ωB97M-V//ωB97X-D3(BJ) run on gaseous Mg(EtCp)F, name: (ethylcyclopentadienyl)fluoromagnesium finished: energy change on structural relaxation of the cation after vertical ionization = -0.35 eV
ωB97M-V//ωB97X-D3(BJ) run on gaseous LaCl2(OEt), name: dichloro(ethoxo)lanthanum finished: energy change on structural relaxation of the cation after vertical ionization = -0.81 eV, energy change of the anion on relaxation from the neutral geometry = -0.08 eV
ωB97M-V//ωB97X-D3(BJ) run on gaseous PH(NEtMe)2, name: bis(ethylmethylamino)phosphine finished: energy change on structural relaxation of the cation after vertical ionization = -0.75 eV
ωB97M-V//ωB97X-D3(BJ) run on gaseous Cr(CO)5(N2), name: pentacarbonyl(dinitrogen)chromium finished: energy change on structural relaxation of the cation after vertical ionization = -0.41 eV
ωB97M-V//ωB97X-D3(BJ) run on gaseous P(NHMe)3, name: tris(methylamino)phosphine finished: energy change on structural relaxation of the cation after vertical ionization = -0.82 eV
ωB97M-V//ωB97X-D3(BJ) run on gaseous VEt3(OH), name: triethyl(hydroxo)vanadium finished: energy change on structural relaxation of the cation after vertical ionization = -0.41 eV, energy change of the anion on relaxation from the neutral geometry = -0.48 eV
ωB97M-V//ωB97X-D3(BJ) run on gaseous Ag(MeCp), name: (methylcyclopentadienyl)silver finished: energy change on structural relaxation of the cation after vertical ionization = -0.38 eV
ωB97M-V//ωB97X-D3(BJ) run on gaseous Hf(OMe)4(NMe3), name: tetramethoxo(trimethylamine)hafnium finished: energy change of the cation on relaxation from the neutral geometry (cation consists of weakly bound fragments) = -1.42 eV
ωB97M-V//ωB97X-D3(BJ) run on gaseous NiPr2, name: diisopropylaminyl radical finished: energy change on relaxation and rearrangement of the cation after vertical ionization = -4.14 eV
ωB97M-V//ωB97X-D3(BJ) run on gaseous WCl5(OSiMe3), name: pentachloro(trimethylsiloxo)tungsten (remark: the ion is at best metastable) finished: energy change on structural relaxation of the cation after vertical ionization = -1.10 eV
ωB97M-V//ωB97X-D3(BJ) run on gaseous LaH(NMe2)2, name: bis(dimethylamido)hydridolanthanum finished: energy change on structural relaxation of the cation after vertical ionization = -0.72 eV, energy change of the anion on relaxation from the neutral geometry = -0.09 eV
ωB97M-V//ωB97X-D3(BJ) run on gaseous NbCl5(NHMe2), name: pentachloro(dimethylamine)niobium finished: energy change of the cation on relaxation from the neutral geometry (cation consists of weakly bound fragments) = -1.59 eV, energy change of the anion on relaxation from the neutral geometry = -0.37 eV
ωB97M-V//ωB97X-D3(BJ) run on gaseous MoO2H(iPr-amd), name: (N,N'-diisopropylacetamidinato)hydridodioxomolybdenum finished: energy change on relaxation and rearrangement of the cation after vertical ionization = -2.36 eV
ωB97M-V//ωB97X-D3(BJ) run on gaseous Sn(Me-amd)2, name: bis(N,N'-dimethylacetamidinato)tin finished: energy change on structural relaxation of the cation after vertical ionization = -0.62 eV
ωB97M-V//ωB97X-D3(BJ) run on gaseous Mg(NEtMe)2, name: bis(ethylmethylamido)magnesium finished: energy change on structural relaxation of the cation after vertical ionization = -0.23 eV